Computed values

With r2SCAN+SOC, we obtain for OsRu$_{8}$As$_{6}$ in R$\bar{3}$ (remark: doubtful: it includes the strain energy of another functional's geometry) a ΔH$_{mix}$ relative to Ru$_{3}$As$_{2}$ (P$\bar{3}$m1) and Os$_{3}$As$_{2}$ (P$\bar{3}$m1) of -0.268 meV atom⁻¹.